Simulation summary

Crystal & Space group & Functional & Remark & Result \\
\hline
BaMgBe2(BO3)2F2 & P-3c1 & DFT (r2SCAN) & - & ΔE_f -3.17 eV/atom \\
Bi2Ag2CaBa & P-3m1 & r²SCAN+rVV10 & - & bulk modulus B_0 44 GPa \\
NiTi2As & P21/m & DFT (r2SCAN) & - & arsenic 4p occupation number per atom 4.0; occupied As 4p band centre relative to E_F -4.45 eV \\
In2ZnMg5 & P63/mmc & DFT (r2SCAN) & - & unscreened free-electron (Drude) plasma energy 4.79 eV; unscreened plasma energy (minimum over polarisation directions) 3.96 eV; energy of the lowest-lying plasmon 11.25 eV; plasmonic figure of merit −ε′/ε″ at 633 nm 0.41; solar absorptance at zero transmittance 29 %; VLT (10 nm film) 9 % \\
NbNi12Si3 & P4/mmm & DFT (r2SCAN) & - & spectral width of the hyperbolic regime 0.00 eV; mean interband ε″ (800–2500 nm) 52 \\
SmBiO4 & C2/c & DFT (r2SCAN) & 4f levels left out & energy above the convex hull 7 meV per atom; ρ 8.48 g/cm³; formation energy per atom including spin-orbit coupling -2.106 eV/atom \\
Al6ScY2 & P6/mmm & DFT (r2SCAN) & - & Drude plasma energy ħΩ_p 4.65 eV; rms electron group velocity at E_F 6.73 ×10⁵ m/s; resistivity–mean free path product (ρλ) 16.2 ×10⁻¹⁶ Ω m²; lowest free-carrier plasma energy 3.91 eV; maximum plasma frequency 5.86 eV; resistivity–mean free path product along the best axis 10.4 ×10⁻¹⁶ Ω m² \\
CaPd2GeSi & I4mm & DFT (r2SCAN) & - & d_NN(Pd–Si) 2.43 Å; d_NN(Ge–Si) 2.44 Å; d_NN(Ca–Ge) 3.22 Å \\
AuInS2 & Pnma & r²SCAN+rVV10 & - & ΔE_f -0.42 eV/atom \\
(NH4)2Si(NH3)S3·2NH3 & P-1 & hybrid DFT (HSE06) & - & calculated E_gap 4.69 eV \\
ZnAgRh2Ba4 & P-6m2 & r²SCAN+rVV10 & - & zinc 3d occupation number per atom 10; occupied Zn 3d band centre relative to E_F -7.26 eV \\
LaCa6Sr & C2/m & DFT (r2SCAN) & - & zz component of the Sr electric-field-gradient tensor in its principal axis system 1.59 ×10²¹ V/m²; η_Q(Sr) 0.60; magnitude of C_Q(Sr) 11.7 MHz; highest NQR transition frequency for Sr 1.89 MHz; zz component of the La electric-field-gradient tensor in its principal axis system -2.81 ×10²¹ V/m²; η_Q(La) 0.71 \\
MnSnWO6 & P-31c & r²SCAN+U shifted to the HSE06 gap & - & direct optical absorption onset E_onset at 1 μm⁻¹ 3.01 eV; calculated absorption onset energy minus bandgap 0.15 eV; direct optical absorption onset E_onset at 10 μm⁻¹ 3.32 eV; 589 nm absorption coefficient due to k-conserving transitions 0.00 per μm; theoretical maximum power conversion efficiency of a 0.5 μm thick solar cell from direct absorption 4.2 % \\
Nb2SiTe4 & P21/c & r²SCAN+rVV10 shifted to the HSE06 gap & - & calculated absorption onset energy minus bandgap 0.26 eV; direct optical absorption onset E_onset at 10 μm⁻¹ 1.19 eV; 589 nm absorption coefficient due to k-conserving transitions 27 per μm; theoretical maximum power conversion efficiency of a 0.5 μm thick solar cell from direct absorption 7.6 % \\
SnZnAg4 & P4/mmm & DFT (r2SCAN) & - & R at λ = 450 nm 81 %; R at λ = 550 nm 80 %; R at λ = 633 nm 81 %; R at λ = 650 nm 80 % \\
FeLi2Br4 & Cmmm & r²SCAN+U & - & largest sphere-integrated spin magnetic moment 3.64 μB \\